First-principles data

Compound & Case & Method & Nearest surface Ir distance from adsorbate C [Å] & Nearest surface Ir distance from adsorbate O [Å] & C–H bond length in the adsorbate [Å] & C–O bond length in the adsorbate [Å] & O–H bond length in the adsorbate [Å] \\
\hline
CH$_{2}$OH adsorbed on the MeCp-precovered Ir(211) surface (1.6 MeCp/nm²) & supercell area of 1.82 nm² & rev-vdW-DF2 & 2.06 & 2.26 & 1.10 & 1.50 & 0.98 \\